Calculated properties

Ba2BeB6O12 [R3m, rhombohedral] was studied in r2SCAN meta-GGA, where its enthalpy of formation equals -2.75 eV per atom. Within r2SCAN+D4, PO2 [R3, rhombohedral] is found to have an enthalpy of formation of -1.91 eV per atom. Within DFT (PBE), Zr2Re3Os [P63/mmc] is found to have an enthalpy of formation of -0.39 eV per atom. Within r2SCAN meta-GGA, PtGaAl [R-3m, rhombohedral] is found to have an enthalpy of formation of -0.81 eV per atom.